{"compound": "clean (110) facet of W", "system": "reaction Mo(cht)(CO)3 → Mo(cht)(CO)2* + CO* (Mo(cht)(CO)3 = tricarbonyl(cycloheptatriene)molybdenum) at a full inhibitor layer of ethanol (bound by EtOH → C2H5O* + ½ H2; 6.7 per nm²), 1.48 nm² cell, gas at 10 Pa", "method": "transition-state theory on optB88-vdW//r2SCAN+rVV10", "remark": "not checked against measurements; a higher saddle may lie on the way; from a constrained structure, not a true saddle; other bonds change too; the inhibitors move aside, over an unknown barrier; the top is only an upper limit; the top may be a constrained point on the way into the layer; with estimated vibrations", "log10(k/s⁻¹) from the adsorbed state at 250 °C": -19.2}